First-principles data

formula & space group & case & theory & result \\
\hline
RbCrS$_{2}$O$_{8}$ & P$\bar{3}$ & +3.6% shear strain between [0001] and [1-100] & MACE-MPA-0 (machine-learned potential) & E$_{strain}$ 1.135 meV atom⁻¹; σ$_{shear}$ 0.680 GPa \\
BaBF$_{5}$ & Pmn2$_{1}$ & +1.5% biaxial strain in the (001) plane, other dimensions held & r²SCAN & E$_{strain}$ 1.093 meV atom⁻¹; mean biaxial stress (tension positive) 1.652 GPa \\
BaSrO$_{2}$ & P$\bar{6}$m2 & -1% uniaxial strain along [11-20] & PET-MAD-S 1.6 (machine-learned potential) & E$_{strain}$ 0.607 meV atom⁻¹; tension-positive uniaxial stress -0.996 GPa \\
LaCuAg$_{3}$Si$_{2}$ & Amm2 & +1.5% biaxial strain in the (001) plane & PET-OMat-S (machine-learned potential) & E$_{strain}$ 2.483 meV atom⁻¹; mean biaxial stress (tension positive) 1.382 GPa \\
CuAgB$_{2}$Se$_{4}$ & I$\bar{4}$ & +1.5% biaxial strain in the (001) plane & PET-MAD-S 1.6 (machine-learned potential) & E$_{strain}$ 2.624 meV atom⁻¹; mean biaxial stress (tension positive) 1.500 GPa \\
laitakarite (Bi$_{4}$Se$_{3}$) & R$\bar{3}$m & +2.4% uniaxial strain along [0001] & HSE06+D3(BJ) & E$_{strain}$ 1.888 meV atom⁻¹; tension-positive uniaxial stress 0.851 GPa \\
delafossite CuAlO2 & R-3m & +2% uniaxial strain along [0001], other dimensions held & DFT-LDA & E$_{strain}$ 7.108 meV atom⁻¹; tension-positive uniaxial stress 11.90 GPa \\
Tl$_{5}$Br$_{4}$I & C2/m & +1.5% biaxial strain in the (001) plane & PET-OMAD-S (machine-learned potential) & E$_{strain}$ 0.998 meV atom⁻¹; mean biaxial stress (tension positive) 0.286 GPa \\
Pb3SSeTe & #12 & biaxially strained by +1.2% in the (100) plane & r²SCAN & E$_{strain}$ 1.710 meV atom⁻¹; mean biaxial stress (tension positive) 0.754 GPa \\
InGa6As3Sb4 & R3m & -2% biaxial strain in the (0001) plane & SevenNet-l3i5+D3(BJ) (machine-learned potential) & E$_{strain}$ 6.325 meV atom⁻¹; mean biaxial stress (tension positive) -1.965 GPa \\
PdCu$_{2}$Al$_{3}$ & P4/mmm & -0.8% biaxial strain in the (001) plane & MACE-MPA-0 (machine-learned potential) & E$_{strain}$ 0.526 meV atom⁻¹; mean biaxial stress (tension positive) -0.747 GPa \\
HT-TiPtGe & - & -1.5% biaxial strain in the (001) plane & r²SCAN & E$_{strain}$ 6.945 meV atom⁻¹; mean biaxial stress (tension positive) -4.586 GPa \\
Hf$_{3}$Ta$_{2}$N$_{5}$ & C2/m & +1.2% biaxial strain in the (001) plane & PET-MAD-S 1.6 (machine-learned potential) & E$_{strain}$ 4.377 meV atom⁻¹; mean biaxial stress (tension positive) 5.090 GPa \\
gallium(II) sulfide (GaS) & R$\bar{3}$m & +2.4% uniaxial strain along [11-20] & DFT-LDA & E$_{strain}$ 3.578 meV atom⁻¹; tension-positive uniaxial stress 2.303 GPa; hole effective mass m$_{h}$* harmonically averaged over directions 0.328 m0 \\
L12 Fe$_{3}$Ga & - & -1.5% uniaxial strain along [111] & MACE-MPA-0 (machine-learned potential) & E$_{strain}$ 2.079 meV atom⁻¹; tension-positive uniaxial stress -3.654 GPa \\
21H-silicon carbide & - & -1% biaxial strain in the (0001) plane & r²SCAN & E$_{strain}$ 4.119 meV atom⁻¹; mean biaxial stress (tension positive) -6.513 GPa \\
MgNiGaO$_{4}$ & Imma & +0.5% biaxial strain in the (100) plane & MACE-MPA-0 (machine-learned potential) & E$_{strain}$ 0.479 meV atom⁻¹; mean biaxial stress (tension positive) 1.471 GPa \\
Pb$_{2}$MgCdSn$_{2}$Se$_{6}$ & C2 & -1% biaxial strain in the (010) plane & PET-OMat-S (machine-learned potential) & E$_{strain}$ 1.378 meV atom⁻¹; mean biaxial stress (tension positive) -0.832 GPa \\
BaSrMg$_{2}$Si$_{2}$ & P4mm & -1.2% uniaxial strain along [100] & MACE-MPA-0 (machine-learned potential) & E$_{strain}$ 0.834 meV atom⁻¹; tension-positive uniaxial stress -0.807 GPa \\
Bi$_{2}$Ge$_{3}$O$_{9}$ & P6$_{3}$/m & +0.5% biaxial strain in the (0001) plane & PET-OMat-S+D3(BJ) (machine-learned potential) & E$_{strain}$ 0.240 meV atom⁻¹; mean biaxial stress (tension positive) 0.504 GPa \\
Co$_{5}$Ge$_{3}$ & Cmmm & +1.2% biaxial strain in the (010) plane & PET-OMat-S (machine-learned potential) & E$_{strain}$ 3.158 meV atom⁻¹; mean biaxial stress (tension positive) 3.510 GPa \\
Chevrel-phase Mo$_{3}$S$_{4}$ & - & +4.5% shear strain between [11-20] and [0001] & r²SCAN & E$_{strain}$ 4.457 meV atom⁻¹; σ$_{shear}$ 1.697 GPa \\
Na$_{2}$Ga$_{2}$SeTe$_{3}$ & Fmm2 & +1.2% biaxial strain in the (010) plane & SevenNet-l3i5 (machine-learned potential) & E$_{strain}$ 1.257 meV atom⁻¹; mean biaxial stress (tension positive) 0.580 GPa \\
TaV$_{5}$Rh$_{2}$ & P$\bar{4}$m2 & -1% biaxial strain in the (001) plane & BEEF-vdW & E$_{strain}$ 4.374 meV atom⁻¹; mean biaxial stress (tension positive) -4.721 GPa \\